Computed values

When gallium vacancy in the vicinity of the interface between a pseudomorphic Al0.5Ga0.5N layer and GaN(0001) (1.0 Å into the Al0.5Ga0.5N from interface 2, the N face, (000-1), of GaN against Al0.5Ga0.5N, at a site bonded to 4 N) is calculated with hybrid DFT (HSE06) (remark: one site in one model; this method missed its lab check), the isotropic 14N hyperfine parameter at the most spin-polarized atom in charge state -1 is 18.9 MHz.
When an O vacancy with 2 N in place of 2 O beside it near the interface of SiO2 on the polar faces of GaN (0.7 Å into the amorphous SiO2 from interface 1, the Ga face, (0001), of GaN against SiO2) is calculated with hybrid DFT (HSE06) (remark: one site in one model; involves a charge at which two N have bonded as N2 or its anion; its depth differs with its charge; this method missed its lab check), the isotropic 14N hyperfine parameter at the most spin-polarized atom in charge state +3 is 29.0 MHz.
When an O vacancy with added N near the interface of amorphous HfO2 on amorphous SiO2 (1.2 Å into the amorphous HfO2 from interface 1) is calculated with hybrid DFT (HSE06) (remark: one site in one model; this method missed its lab check), the isotropic 14N hyperfine parameter at the most spin-polarized atom in charge state +4 is 45.7 MHz.
When a near-interface Ga vacancy, HfO2 on (0001) GaN (0.9 Å into the GaN from interface 1, the Ga face, (0001), of GaN against HfO2, at a site bonded to 3 N + 1 O) is calculated with hybrid DFT (HSE06) (remark: one site in one model; the defect moves or rebonds away from this site; this method missed its lab check), the isotropic 14N hyperfine parameter at the most spin-polarized atom in charge state +1 is 26.3 MHz.
When O vacancy with added N near the amorphous Hf0.5Zr0.5O2/amorphous SiO2 interface (1.2 Å into the amorphous Hf0.5Zr0.5O2 from interface 1) is calculated with hybrid DFT (HSE06) (remark: one site in one model; the defect moves or rebonds away from this site; its depth differs with its charge; this method missed its lab check), the isotropic 14N hyperfine parameter at the most spin-polarized atom in charge state +2 is 22.0 MHz.
When Ga on Si's site near the interface of Si3N4 on the polar faces of GaN (0.8 Å into the amorphous Si3N4 from interface 2, the N face, (000-1), of GaN against Si3N4, at a site bonded to 4 N) is calculated with hybrid DFT (HSE06) (remark: one site in one model; this method missed its lab check), the isotropic 14N hyperfine parameter at the most spin-polarized atom in charge state 0 is 35.7 MHz.
When gallium vacancy in the vicinity of the interface between a pseudomorphic Al0.25Ga0.75N layer and GaN(0001) (3.5 Å into the Al0.25Ga0.75N from interface 2, the N face, (000-1), of GaN against Al0.25Ga0.75N, at a site bonded to 4 N) is calculated with hybrid DFT (HSE06) (remark: one site in one model; this method missed its lab check), the isotropic 14N hyperfine parameter at the most spin-polarized atom in charge state 0 is 11.6 MHz.
We ran hybrid DFT (HSE06) on an N dangling bond (backed by three Ga) with added Cl near the interface of Si3N4 on the polar faces of Al0.25Ga0.75N (1.0 Å into the Al0.25Ga0.75N from interface 2, the N face, (000-1), of Al0.25Ga0.75N against Si3N4) (remark: one site in one model; the passivant also bonds to other atoms; this method missed its lab check) and found that its isotropic 14N hyperfine parameter at the most spin-polarized atom in charge state +1 is 30.7 MHz.
When a Ga vacancy with added 3 H near the interface of Al2O3 on GaN(0001) (0.8 Å into the GaN from interface 1, the Ga face, (0001), of GaN against Al2O3) is calculated with hybrid DFT (HSE06) (remark: one site in one model; this method missed its lab check), the isotropic 14N hyperfine parameter at the most spin-polarized atom in charge state +1 is 31.6 MHz.
When N substituting for O near the a-HfO2/a-InGaZn4O7 interface (0.7 Å into the amorphous HfO2 from interface 2, at a site bonded to 3 Hf) is calculated with hybrid DFT (HSE06) (remark: one site in one model; this method missed its lab check), the isotropic 14N hyperfine parameter at the most spin-polarized atom in charge state 0 is 27.4 MHz.
When N on O's site near the interface of amorphous HfO2 on amorphous InGa3Zn2O8 (0.1 Å into the amorphous InGa3Zn2O8 from interface 1, at a site bonded to 2 Hf + 1 In) is calculated with hybrid DFT (HSE06) (remark: one site in one model; this method missed its lab check), the isotropic 14N hyperfine parameter at the most spin-polarized atom in charge state +2 is 34.3 MHz.
We ran hybrid DFT (HSE06) on N at the O site near the GaN(0001) interface with Al2SiO5 on top (0.8 Å into the amorphous Al2SiO5 from interface 1, the Ga face, (0001), of GaN against Al2SiO5, at a site bonded to 2 Al + 1 Ga) (remark: one site in one model; this method missed its lab check) and found that its isotropic 14N hyperfine parameter at the most spin-polarized atom in charge state +2 is 43.6 MHz.
When O vacancy with added N near the amorphous HfO2/amorphous In3GaZn2O8 interface (0.5 Å into the amorphous In3GaZn2O8 from interface 2) is calculated with hybrid DFT (HSE06) (remark: one site in one model; this method missed its lab check), the isotropic 14N hyperfine parameter at the most spin-polarized atom in charge state +4 is 47.8 MHz.